F/SiO₂(0001) (α-quartz, F coverage 9.7 nm⁻²), etch step (*O)SiF3 + H(g) → *O• + SiHF3(g) (H• breaking the last Si-O back bond, from the Si side; once the site has reacted with 1 HF), 1.44 nm² slab model; transition-state theory on HSE06-D3(BJ)//r2SCAN+rVV10 with a CCSD(T) cluster correction (remark: this method missed its lab check on barriers; a lower path may exist; its electronic state is in doubt; semilocal DFT tends to lower or remove radicals' barriers); common logarithm of the rate in s⁻¹ per empty site for crossing the barrier from the gas at 1 Torr and 25 °C -44.1; common logarithm of the rate in s⁻¹ per empty site for crossing the barrier from the gas at 1 Torr and 250 °C -22.9; common logarithm of the rate in s⁻¹ per empty site for crossing the barrier from the gas at 1 Torr and 600 °C -11.7